Computed values

According to DD-RSH-CAM, a S_Te center in CdTe has a stable dopant charge state q (the only one) of 0.00 e.
At the DD-RSH-CAM level, a Mn_Cd center in wurtzite CdSe (P63mc) (remark: this method missed its lab check) shows a stable dopant charge state q (the only one) of 0.00 e.
At the r²SCAN+rVV10 with HSE06 band edges level, a N_Sb center in ordered AlSb0.75As0.25 (P-43m) (alloy with ordered site occupancies) shows a stable dopant charge state q (the only one) of 0.00 e.
At the HSE06 hybrid DFT level, interstitial Na in orthorhombic Sb2Se3 (Pnma) (remark: the carriers may be the host's own; a lower state may be missing; a further charge may be stable; this method missed its lab check) shows a stable dopant charge state q (the only one) of 1 e.